Simulation summary

gaseous BCl2I⁺, doublet, cation of: dichloroiodoborane by ωB97X-D3(BJ) → B–Cl distance (center to ligand) 1.689 Å, B–I distance 2.218 Å, θ(Cl–B–Cl) 132 deg, angle subtended at B by Cl and I 114 deg